DFT results

HSE06 predicts that an O vacancy near the interface of Hf0.5Zr0.5O2/SiO2 on Si(001) (2.2 Å into the amorphous SiO2 from interface 4, the lower (001) face of Si against SiO2, at a site bonded to 2 Si) (remark: one site in one model) has a net spin moment (charge state +2) of 0.00 μB and a shortest distance across the vacancy, Si-Si (charge state +2) of 3.89 Å.
HSE06 predicts that interstitial H near the interface of GeO2 on Ge(110) (7.7 Å into the Ge from interface 1, bonded to 2 Ge at charge +1, bonded to 1 Ge at charge -1) (remark: one site in one model; its depth differs with its charge) has a net spin moment (charge state -1) of 0.00 μB, a length of the H atom's shortest bond, to Ge (charge state -1) of 1.656 Å and an intrinsic atomic orbital (IAO) charge of the H atom (charge state -1) of -0.18 e.
HSE06 gives an As dangling bond (backed by two Ga and one Al) with S in place of the As near the interface of Al2O3 on As-terminated GaAs(001) (GaAs side of interface 2 with Al2O3 (lower GaAs(001) face, As-terminated), distance 1.0 Å) (remark: one site in one model) a net spin moment (charge state 0) of 0.00 μB, a length of the S atom's shortest bond, to Ga (charge state 0) of 2.279 Å and an intrinsic atomic orbital (IAO) charge of the S atom (charge state 0) of -0.37 e.
HSE06 predicts that interstitially incorporated H close to where the SiO2 film meets the 4H-SiC(11-20) substrate (z = 4.3 Å into a-SiO2 (z = 0 at interface 1), nearest bonded atoms 1 O at q = +1 and 1 Si at q = -1) (remark: one site in one model) has a net spin moment (charge state +1) of 0.00 μB, a length of the H atom's shortest bond, to O (charge state +1) of 0.966 Å and an intrinsic atomic orbital (IAO) charge of the H atom (charge state +1) of 0.39 e.
HSE06 gives an O vacancy with added F near the interface of amorphous La2O3 on amorphous SiO2 (0.3 Å into the amorphous SiO2 from interface 1) (remark: one site in one model) a net spin moment (charge state 0) of 1 μB, a length of the F atom's shortest bond, to La (charge state 0) of 2.304 Å, an intrinsic atomic orbital (IAO) charge of the F atom (charge state 0) of -0.48 e and a largest Hirshfeld spin of one atom, on Si (charge state 0) of 0.61 μB.
HSE06 predicts that N at the O site near the Al0.25Ga0.75N(0001) interface with Al2O3 on top (4.5 Å into amorphous Al2O3 from interface 2 (N face, (000-1), of Al0.25Ga0.75N), site bonded to 3 Al) (remark: one site in one model) has a net spin moment (charge state 0) of 1 μB, a length of the N atom's shortest bond, to Al (charge state 0) of 1.866 Å, an intrinsic atomic orbital (IAO) charge of the N atom (charge state 0) of -0.74 e and a largest Hirshfeld spin of one atom, on N (charge state 0) of 0.76 μB.
HSE06 predicts that the N_2O≡Si• dangling bond with added S, near the Si4O5N2/Si(001) interface (a-Si4O5N2 side of interface 1, d = 4.1 Å) (remark: one site in one model; the passivant also bonds to other atoms; its rebonding leaves an atom further out short of a bond) has a net spin moment (charge state +1) of 0.00 μB, a length of the S atom's shortest bond, to Si (charge state +1) of 2.092 Å and an intrinsic atomic orbital (IAO) charge of the S atom (charge state +1) of -0.39 e.
HSE06 gives a •N≡Si2Ga dangling bond with an added H, near the interface of Si3N4 on polar-face GaN (1.1 Å inside the a-Si3N4 layer, measured from interface 1 with the Ga-face (0001) of GaN) (remark: one site in one model) a net spin moment (charge state 0) of 0.00 μB.